DFT results

[DFT-PBE] WMoSe3Te in P3m1, sulfur at the selenium position (S_Se) (site 1 of 3), 1 out of 12: theoretical largest spacing between adjacent energy levels near the Fermi level = 0.626 eV, theoretical E_gap (HOMO-LUMO) = 0.626 eV
[rSCAN] GaP in R-3m, neutral phosphorus-site vacancy (V_P), supercell size: 28 atoms: theoretical largest spacing between adjacent energy levels near the Fermi level = 0.664 eV, theoretical E_gap (HOMO-LUMO) = 0.000 eV; vs experiment: undoped GaP (phase not stated): band gap 2.26 eV (indirect, approximate)